DFT results

ScZrInGa (P4mm) / SevenNet-l3i5 (machine-learned potential) (remark: doubtful: it relaxed to a cell whose proportions differ from the given one's by over 8%) / frequency of the lowest Γ-point optical mode (negative values denote imaginary frequencies): 80.53 cm-1
Ag1 In1 S4 Sn1 (I-4, No. 82) / LDA / frequency of the lowest Γ-point optical mode (negative values denote imaginary frequencies): 56.98 cm-1